Calculated properties

the gas-phase dissociation MnCp(C2Me2)(CO) → MnCp(CO) + MeC≡CMe (C2Me2: 2-butyne) was studied in B2GP-PLYP-D3(BJ)//ωB97X-D3(BJ) (remark: not checked against measurements; a ground state's spin is unsure; spin-contaminated), where its dissociation energy at 0 K equals 1.33 eV.
the gas-phase dissociation VPhCl3 → VCl3 + Ph was studied in r2SCAN-D4//ωB97X-D3(BJ) (remark: not checked against measurements), where its dissociation energy at 0 K equals 2.37 eV.
the gas-phase dissociation AlMe2(iPr-amd) → AlMe(iPr-amd) + CH3 (iPr-amd: N,N'-diisopropylacetamidinato) was studied in r2SCAN-D4//ωB97X-D3(BJ) (remark: not checked against measurements), where its dissociation energy at 0 K equals 3.38 eV.
Within ωB97M-V//ωB97X-D3(BJ), the gas-phase dissociation Ga(OH)(Me-amd)2 → Ga(OH)(Me-amd) + Me-amd (Me-amd: N,N'-dimethylacetamidinato) (remark: not checked against measurements) is found to have a dissociation energy at 0 K of 3.70 eV.
Within ωB97M-V//ωB97X-D3(BJ), the gas-phase dissociation Zr(NCO)(NMe2)3 → Zr(NCO)(NMe2)2 + NMe2 (remark: not checked against measurements) is found to have a dissociation energy at 0 K of 3.86 eV.
the gas-phase dissociation Ti(vinyl)(NMe2)3 → Ti(NMe2)3 + C2H3 was studied in ωB97M-V//ωB97X-D3(BJ) (remark: not checked against measurements), where its dissociation energy at 0 K equals 3.08 eV.
the gas-phase dissociation ScH(OiPr)2 → ScH(OiPr) + OiPr was studied in B2GP-PLYP-D3(BJ)//ωB97X-D3(BJ) (remark: not checked against measurements), where its dissociation energy at 0 K equals 5.25 eV.
Within PBE0-D3(BJ)//ωB97X-D3(BJ), the gas-phase dissociation MnCp(CO)(SMe2) → MnCp(SMe2) + CO (remark: not checked against measurements) is found to have a dissociation energy at 0 K of 1.47 eV.
Within CCSD(T)//ωB97X-D3(BJ), the dissociation of HfF<sub>4</sub>(C<sub>2</sub>H<sub>4</sub>) into HfF<sub>3</sub>(C<sub>2</sub>H<sub>4</sub>) and F in the gas phase (remark: not checked against measurements) is found to have a dissociation energy at 0 K of 6.22 eV.
the gas-phase dissociation Ta(CH2SiMe3)Cl4 → Ta(CH2SiMe3)Cl3 + Cl was studied in r2SCAN-D4//ωB97X-D3(BJ) (remark: not checked against measurements), where its dissociation energy at 0 K equals 4.04 eV.
the gas-phase dissociation NbCl4(OSiMe3) → NbCl4 + OSiMe3 was studied in PBE0-D3(BJ)//ωB97X-D3(BJ) (remark: not checked against measurements), where its dissociation energy at 0 K equals 3.97 eV.
Within r2SCAN-D4//ωB97X-D3(BJ), the gas-phase dissociation YCl3(NMe3) → YCl2(NMe3) + Cl (remark: not checked against measurements) is found to have a dissociation energy at 0 K of 5.70 eV.
the gas-phase dissociation Pd(OH)(hfac) → Pd(hfac) + OH (hfac: hexafluoroacetylacetonato) was studied in PBE0-D3(BJ)//ωB97X-D3(BJ) (remark: not checked against measurements), where its dissociation energy at 0 K equals 2.29 eV.
the gas-phase dissociation FeCpMe(CO)2 → FeMe(CO)2 + Cp was studied in r2SCAN-D4//ωB97X-D3(BJ) (remark: not checked against measurements; the double hybrid and the other functionals disagree; a ground state's spin is unsure), where its dissociation energy at 0 K equals 3.97 eV.
Within r2SCAN-D4//ωB97X-D3(BJ), the gas-phase dissociation PtCpMe3 → PtCpMe2 + CH3 (remark: not checked against measurements) is found to have a dissociation energy at 0 K of 2.06 eV.
Within r2SCAN-D4//ωB97X-D3(BJ), the gas-phase dissociation SiCl3(iPr-amd) → SiCl3 + iPr-amd (iPr-amd: N,N'-diisopropylacetamidinato) (remark: not checked against measurements) is found to have a dissociation energy at 0 K of 3.89 eV.